DFT results

formula & case & theory & remark & minimum nonbonded Cl(ads)···Au(surf) distance [Å] & largest change in d(B–Cl) from the free to the adsorbed molecule [Å] \\
\hline
Au(111) with adsorbed BCl$_3$ and no other surface species or termination layer & coverage 0.86 × 10¹⁴ cm⁻², molecular state & r2SCAN+rVV10 & the real surface's reconstruction is left out & 3.34 & 0.003 \\